Calculated properties

crystal	method	remark	result
Sr2Ge(100) on rhombohedral Ga2O3(10-11)	r²SCAN+rVV10	-	work of separation 2.15 J/m²; shortest distance across 2.31 Å; interface dipole -2.88 eV
CdSiAs2(110) on Cs2P3(001)	r²SCAN+rVV10	-	work of separation 0.28 J/m²; shortest distance across 3.51 Å; interface dipole 2.83 eV
ScB12(110) on cubic ZrO2(110)	r²SCAN+rVV10	this method failed a lab check: work of separation	work of separation 2.73 J/m²
AgInS2(110) on AlGaAs2(112) [zincblende (110)], coincidence cell 2	r²SCAN+rVV10	-	work of separation 1.49 J/m²; shortest distance across 2.26 Å; interface dipole 0.17 eV
Mo(110) on TiSi2(001) (Fddd)	r²SCAN+rVV10	-	work of separation 4.67 J/m²; shortest distance across 2.43 Å; contact potential 0.98 eV
Nb(110) in contact with ε-TaN-structured TaN(10−11)	r²SCAN+rVV10	this method failed its lab check	work of separation 4.08 J/m²; work of adhesion (at most twice the metal's surface energy) 4.08 J/m²; contact angle 50 degrees
TaO2(110) on Zn3Mo2O9(10-2)	r²SCAN+rVV10	this method failed a lab check: work of separation	work of separation 1.33 J/m²
Sb2Te(0001) on BaAl2O4(0001)	r²SCAN+rVV10	this method failed a lab check: work of separation	work of separation 0.42 J/m²